DFT results

Task: estimate the RPBE result for cubic CoSi2 [Fm-3m] (fluorite type, negative pressure of −2 GPa, shear on (001) toward [110], other stresses free to relax, stress and strain taken from the dilated cell) (remark: not checked against measurements; in r2SCAN an instability sets in before the peak).
Answer: ideal shear strength τ_max (first peak of true stress vs. strain) 21.9 GPa and engineering shear strain γm corresponding to the stress maximum 35 %